{"compound": "2H-silver cobalt oxide", "space_group": "P63/mmc, #194", "method": "r²SCAN+U", "shear modulus [GPa]": 60, "Young's modulus [GPa]": 162}
{"compound": "ZrFe2SiB", "space_group": "Cmcm, #63", "method": "r²SCAN", "density [g/cm³]": 6.23, "energy above competing phases [meV/atom]": 201, "cohesive energy [eV/atom]": 5.59, "states at Fermi level [per eV per atom]": 0.39}
{"compound": "Li4UO5", "space_group": "I4/m, #87", "method": "r²SCAN", "magnetic moment [μB per atom]": 0.0}
{"compound": "Mn4Ni4SnAs3", "space_group": "P-43m", "method": "r²SCAN", "volume [Å³ per atom]": 15}
{"compound": "Ba2SiTe4", "space_group": "P21/m, #11", "method": "r²SCAN", "formation energy [eV per atom]": -1.2}
{"compound": "LiMnO2 (lithium manganese(III) oxide)", "space_group": "P21/m, #11", "method": "r²SCAN+U+rVV10", "density [g/cm³]": 4.28, "energy above competing phases [meV/atom]": 16, "lab value": "LiMnO2 (orthorhombic, Pmmn): density = 4.2 g/cm³"}
{"compound": "SrHfGeO5", "space_group": "C2/c", "method": "HSE06", "calculated least direct gap [eV]": 5.49, "density [g/cm³]": 6.18, "energy above competing phases [meV/atom]": -17}
{"compound": "GdRh6InB2", "space_group": "Fm-3m", "method": "r²SCAN", "calculated band gap [eV]": 0.0}
{"compound": "Ca4TiSn3O12", "space_group": "R3, #146", "method": "HSE06", "calculated band gap [eV]": 4.9}
{"compound": "Ca3Mn2ZnP4", "space_group": "P3m1", "method": "r²SCAN+rVV10", "volume [Å³ per atom]": 21}
{"compound": "La2PtSi2", "space_group": "Immm", "method": "r²SCAN", "formation energy [eV per atom]": -1.0}
{"compound": "CPNBr2", "space_group": "Pnma", "method": "r²SCAN+D4", "magnetic moment [μB per atom]": 0.0}